Simulation summary

Calculations on B3NP2 [Imm2] (+1.2% uniaxial strain along [001]) with r2SCAN yield an energy relative to the unstrained cell of 1.668 meV/atom and a uniaxial stress, positive in tension of 4.863 GPa. With r2SCAN, we obtain for Mg2SSe [P-4m2] (+0.5% biaxial strain in the (100) plane) an energy relative to the unstrained cell of 0.330 meV/atom and a mean in-plane stress, positive in tension of 0.467 GPa. Calculations on ZrRuTe [F-43m] (+0.8% uniaxial strain along [111]) with revTPSS yield an energy relative to the unstrained cell of 0.663 meV/atom and a uniaxial stress, positive in tension of 1.317 GPa. Calculations on NaRb2TlF6 [R-3] (-2.25% biaxial strain in the (0001) plane) with r2SCAN yield an energy relative to the unstrained cell of 3.519 meV/atom and a mean in-plane stress, positive in tension of -1.515 GPa.